Computed values

crystal	space group	functional	result
LuHfC2	R-3m	r2SCAN meta-GGA	r2SCAN resistivity of a square wire of width 8 nm at 300 K 20.5 μΩ-cm
Li16Sr6AgSi6	Fm-3m	r2SCAN meta-GGA	atomic volume 21.0 Å³ per atom